Computed values

| Formula | Functional | Remark | log₁₀ of the forward rate constant kf (s⁻¹) at 200 °C | log₁₀ of the forward rate constant kf (s⁻¹) at 300 °C | log₁₀ of the forward rate constant kf (s⁻¹) at 400 °C | log10 of the reverse reaction rate per site in s⁻¹ at unit coverages and 300 °C |
|---|---|---|---|---|---|---|
| AlBr2(ads) → AlBr(ads) + Br(ads) on the Mo(110) surface | harmonic transition-state theory on RPBE//rev-vdW-DF2 | no saddle, as the path falls straight to the products | 13.0 | 12.8 | 12.7 | 5.7 |